Calculated properties

Crystal; Space group; Case; experimental value; Method; Remark; Result
Mg2SeS; P-4m2; 2/2 superlattice; -; PBEsol; -; V/N 24.3 A^3/atom
VLuS4; C2/c; lattice parameters set to LuNbS4 values; -; PBEsol; -; average DOS within approximately ±0.4 eV of the Fermi level 0.302 states/eV per atom
ZnSe; R3m; (0001) plane strained biaxially by +2%; -; HSE06; -; lowest optical phonon frequency at Γ (imaginary shown as negative) 45.16 cm^-1
Ni5V; C2/m; +1.5% [001] uniaxial strain, lateral dimensions fixed; -; r2SCAN+rVV10; -; "average DOS within approximately ±0.2 eV of the Fermi level 0.998 states/eV per atom; total energy per atom referenced to zero strain 2.892 meV atom⁻¹; σ_uniaxial (tensile > 0) 5.634 GPa"
V2HfSSe5; P3m1; -; -; PET-OMat-S (machine-learned potential); doubtful: it includes the strain energy of another functional's geometry; E_form -0.90 eV/atom
SnGe5C2; R3m; (0001) plane strained biaxially by -0.75%; -; TPSS; -; average DOS within approximately ±0.2 eV of the Fermi level 0.101 states/eV per atom
IrPdCuGa; F-43m; +2% biaxial strain in the (001) plane; -; PET-MAD-S 1.6 (machine-learned potential); -; lowest optical phonon frequency at Γ (imaginary shown as negative) 134.1 cm^-1
PbGe3; R3m; -; -; PET-MAD-S 1.6 (machine-learned potential); -; lowest optical phonon frequency at Γ (imaginary shown as negative) 27.57 cm^-1
YLa2MgN; P4/mmm; -; -; AM05; -; lowest optical phonon frequency at Γ (imaginary shown as negative) 84.26 cm^-1
In2Ca2O5; I-42m; -; -; LDA; -; hole effective mass (harmonic mean over directions) 1.686 m_e
ZnTeO4; P2/c; at 8 gigapascals; -; PET-OMat-S+D3(BJ) (machine-learned potential); -; lowest optical phonon frequency at Γ (imaginary shown as negative) 133.6 cm^-1
quartz (SiO2); P3221; at 4.5 gigapascals; "SiO2 (quartz, P3121) at ambient pressure: refractive index = 1.553 (at 589.3 nm, 293 K); SiO2 (α-quartz, P3121) at ambient pressure: exciton binding energy = 0.6 eV (single crystal, approximate, absorption edge minus first exciton peak)"; HSE06+BSE; -; "exciton binding energy (lowest direct state) 1.046 eV; index of refraction n at a wavelength of 589 nm accounting for electron-hole attraction 1.639"
PbSrF6; R-3; -; -; HSE06; -; theoretical Eg (direct) 5.185 eV
Y2Se3; C2/c; -; -; PBEsol; doubtful; static εr 18.3
AuCrSc2C; P4/mmm; at 4 gigapascals; -; r2SCAN+rVV10; -; magnetic moment per atom 0.47 Bohr magnetons per atom
YSbV2O8; P2; -; -; AK13; -; "average high-frequency dielectric constant 3.981; zero-frequency electronic refractive index (directional average) 1.995"
Al3NPAs; Imm2; -; -; LDA; doubtful; hole effective mass (harmonic mean over directions) 0.314 m_e
AgYNa2I6; R3; -; -; HSE06; -; "elastic tensor component C44 3.32 GPa; Poisson's ratio from the Hill-averaged bulk and shear moduli 0.316; vL (polycrystal) 1.984 km/s; vt (polycrystal) 1.028 km/s; ΘD (elastic) 99.94 K"
Mn2Sc3Mg; P4/mmm; -; -; r²SCAN; doubtful: it relaxed to a cell whose proportions differ from the given one's by over 8%; "elastic tensor component C13 44.34 GPa; elastic tensor component C33 65.33 GPa; elastic tensor component C44 51.68 GPa; maximum atom-resolved spin moment 3.994 μB; Poisson's ratio from the Hill-averaged bulk and shear moduli 0.250; vL (polycrystal) 5.284 km/s"
Ge2BiInTe5; Cm; -; -; MACE-MPA-0 (machine-learned potential); -; lowest optical phonon frequency at Γ (imaginary shown as negative) -62.81 cm^-1
Hf3ScC2S2; P3m1; -; -; SevenNet-0 (machine-learned potential); -; E_form -1.40 eV/atom
GaRuSr2; R3m; at 1.5 gigapascals; -; PBEsol; -; "average DOS within approximately ±0.2 eV of the Fermi level 0.845 states/eV per atom; mean magnitude of the group velocity on the Fermi surface 3.317 10⁵ m/s"
Sr8RuIr3; Pm-3m; -; -; OFR2; -; average DOS within approximately ±0.4 eV of the Fermi level 0.752 states/eV per atom
NiPtLa2B2N2; P-4m2; -; -; LDA; -; average DOS within approximately ±0.2 eV of the Fermi level 0.392 states/eV per atom